Task: estimate the rVV10 result for a neutral I interstitial in I (space group P2/c) (32-atom cell, from the pure elements).
Answer: defect formation enthalpy ΔHf 1.5 eV

Q: What does r2SCAN+D3(BJ) give for a neutral O interstitial in NaScBi2O6 (space group R3) (30-atom cell, from the pure elements)?
A: The defect formation enthalpy ΔHf is 0.8 eV.

Task: estimate the PET-OMat-S (machine-learned potential) result for a neutral missing Zr atom (site 2 of 2) in Zr6GaAl (space group P-6m2, no. 187) (24-atom supercell, elemental reference states).
Answer: defect formation enthalpy ΔHf 1.7 eV

Task: estimate the PBEsol result for a neutral Sn-on-Si antisite (site 4 of 5) in Sn7Si5 (space group Pm) (24-atom cell, Si-rich).
Answer: defect formation enthalpy ΔHf -0.3 eV

Task: estimate the vdW-DF-cx result for a neutral Se vacancy in MoCu3Se4 (space group P-43m) (32-atom cell, from the pure elements) (remark: doubtful: it includes the strain energy of another functional's geometry).
Answer: defect formation enthalpy ΔHf 2.8 eV

Q: What does r2SCAN+SOC give for a neutral Ga antisite on the Hf site (site 1 of 2) in Hf2GaN (space group R3m, no. 160) (28-atom supercell, elemental reference states)?
A: The defect formation enthalpy ΔHf is 2.8 eV.

Task: estimate the HSE06 result for a neutral Ti vacancy (13-fold site) in Ti6NiAl2 (space group P-62m) (27-atom cell, from the pure elements) (remark: doubtful: it includes the strain energy of another functional's geometry).
Answer: defect formation enthalpy ΔHf 2.8 eV

Task: estimate the r2SCAN result for a neutral Ag vacancy (site 3 of 3) in Ag2SnSe3 (space group Fdd2) (24-atom cell, from the pure elements).
Answer: defect formation enthalpy ΔHf 0.7 eV

Task: estimate the HSE06 result for a neutral missing B atom in Ca2IrB (space group R3m, no. 160) (28-atom supercell, elemental reference states) (remark: doubtful: it includes the strain energy of another functional's geometry).
Answer: defect formation enthalpy ΔHf 1.1 eV

Q: What does PET-OMAD-S (machine-learned potential) give for a neutral missing Ba atom in BaIrGa2 (space group P6_3/mmc, no. 194) (32-atom supercell, elemental reference states)?
A: The defect formation enthalpy ΔHf is 2.6 eV.

Task: estimate the PBEsol result for a neutral missing Pd atom in PdAl5 (space group I4/mcm, no. 140) (supercell size: 48 atoms, chemical potential limit: Al-rich).
Answer: defect formation enthalpy ΔHf 1.3 eV

Task: estimate the SevenNet-l3i5 (machine-learned potential) result for a neutral O interstitial in Sc4As3Se (space group Pm-3m, no. 221) (32-atom supercell, elemental reference states).
Answer: defect formation enthalpy ΔHf -2.6 eV

Q: What does PBEsol give for a neutral missing Si atom in Nb2VSi2 (space group P4/mbm, no. 127) (30-atom supercell, elemental reference states)?
A: The defect formation enthalpy ΔHf is 2.8 eV.

Task: estimate the rev-vdW-DF2 result for a neutral Au antisite on the Ga site (4-fold site) in SrPdAuGa2 (space group Cmme, no. 67) (30-atom supercell, elemental reference states) (remark: doubtful: it includes the strain energy of another functional's geometry).
Answer: defect formation enthalpy ΔHf 0.3 eV

Task: estimate the PBEsol result for a neutral missing Ta atom (11-fold site) in a sheet of Ta2Te3 (supercell size: 30 atoms, chemical potential limit: Ta-rich).
Answer: defect formation enthalpy ΔHf 1.6 eV

Task: estimate the optB88-vdW result for a neutral Ta vacancy (next to 2 Mo and 6 W) in Ta6W5Mo (space group Immm) (24-atom cell, from the pure elements) (remark: doubtful: it includes the strain energy of another functional's geometry).
Answer: defect formation enthalpy ΔHf 4.7 eV

Task: estimate the r2SCAN+rVV10 result for a neutral missing Ge atom (next to 3 Co, 2 Ge and 6 Pd) in PdCoGe (space group P-62m, no. 189) (27-atom supercell, elemental reference states) (remark: not the ground state; doubtful: it includes the strain energy of another functional's geometry).
Answer: defect formation enthalpy ΔHf 0.9 eV

Q: What does HSE06 give for a neutral B interstitial in PdAu3Cu2In3 (space group P-62m, no. 189) (27-atom supercell, elemental reference states) (remark: doubtful: it includes the strain energy of another functional's geometry)?
A: The defect formation enthalpy ΔHf is 2.2 eV.

Q: What does HSE06 give for a neutral Ga vacancy (site 1 of 3) in Ca2Cu3ZnGa4 (space group P-4m2) (30-atom cell, from the pure elements) (remark: doubtful: it includes the strain energy of another functional's geometry)?
A: The defect formation enthalpy ΔHf is 1.3 eV.

Task: estimate the HSE06 result for a neutral missing Pb atom (next to 2 Se and 4 Te) in Pb3Sn3SeTe5 (space group P2/m, no. 10) (24-atom supercell, elemental reference states) (remark: doubtful: it includes the strain energy of another functional's geometry).
Answer: defect formation enthalpy ΔHf 1.4 eV

Q: What does PBEsol give for a neutral missing W atom (next to 3 Nb and 5 W) in NbW2 (space group P-3m1, no. 164) (supercell size: 36 atoms, chemical potential limit: Nb-rich)?
A: The defect formation enthalpy ΔHf is 4.1 eV.

Q: What does PBEsol+D3(BJ) give for a neutral missing Ga atom in CuGaAl (space group P4/nmm, no. 129) (24-atom supercell, elemental reference states) (remark: doubtful: it includes the strain energy of another functional's geometry)?
A: The defect formation enthalpy ΔHf is 2.1 eV.

Q: What does r2SCAN give for a neutral Zn antisite on the Pd site in YPd4Zn8 (space group C2/m, no. 12) (26-atom supercell, elemental reference states)?
A: The defect formation enthalpy ΔHf is 0.8 eV.

Task: estimate the SevenNet-l3i5 (machine-learned potential) result for a neutral missing Te atom (site 7 of 9) in a sheet of Bi3InSb2Te9 (30-atom supercell, elemental reference states).
Answer: defect formation enthalpy ΔHf 0.8 eV

Task: estimate the PBEsol result for a neutral Ga self-interstitial in Zr6NiGa2 (space group P-62m, no. 189) (27-atom supercell, elemental reference states) (remark: doubtful).
Answer: defect formation enthalpy ΔHf 0.9 eV

Task: estimate the N12 result for a neutral Ta vacancy in Ta2CoAl3 (space group R-3m) (24-atom cell, from the pure elements).
Answer: defect formation enthalpy ΔHf 4.1 eV

Task: estimate the r2SCAN+D3(BJ)-ATM result for a neutral P antisite on the In site (site 1 of 7) in In7N2PAs4 (space group Imm2, no. 44) (28-atom supercell, elemental reference states).
Answer: defect formation enthalpy ΔHf 0.7 eV

Task: estimate the PBEsol result for a neutral missing In atom (site 3 of 4) in In4Ga2As3Sb3 (space group P1, no. 1) (36-atom supercell, elemental reference states) (remark: doubtful).
Answer: defect formation enthalpy ΔHf 2.7 eV

Q: What does TM give for a neutral Na vacancy (site 2 of 2) in Na2BeGeSe4 (space group I-4) (32-atom cell, from the pure elements) (remark: doubtful: it includes the strain energy of another functional's geometry)?
A: The defect formation enthalpy ΔHf is 3.1 eV.

Task: estimate the r2SCAN result for a neutral H interstitial in Rb2NaAlH6 (space group Fm-3m) (40-atom cell, from the pure elements).
Answer: defect formation enthalpy ΔHf 2.0 eV

Q: What does r2SCAN give for a neutral missing As atom (site 5 of 5) in In6AlAs5Sb2 (space group P1, no. 1) (28-atom supercell, elemental reference states)?
A: The defect formation enthalpy ΔHf is 2.6 eV.

Task: estimate the r2SCAN+SOC result for a neutral In antisite on the Y site in Y2Cu3InGa4 (space group P-4m2, no. 115) (30-atom supercell, elemental reference states) (remark: doubtful: it includes the strain energy of another functional's geometry).
Answer: defect formation enthalpy ΔHf 3.5 eV